Simulation summary

When BBa$_2$IN$_2$ [R-3m] is calculated with DFT (r2SCAN), the calculated smallest valence-to-conduction band gap at the same k-point is 3.376 eV. When B$_2$S$_6$SiSr [P1] (at the lattice parameters of BaB$_2$SiS$_6$) is calculated with hybrid DFT (HSE06), the calculated smallest valence-to-conduction band gap at the same k-point is 3.985 eV. When BaLa$_2$O$_6$Sn [R3] is calculated with SCAN+rVV10, the calculated smallest valence-to-conduction band gap at the same k-point is 4.020 eV. We ran M06-SX on ordered Sc$_{0.5}$Al$_{0.5}$N [P4mm] and found that its calculated smallest valence-to-conduction band gap at the same k-point is 1.671 eV.